Computed values

Task: estimate the DFT-PBEsol result for C3 Si2 Ti1 (space group P3m1) (at 5 GPa).
Answer: volume 10.9 Å³/atom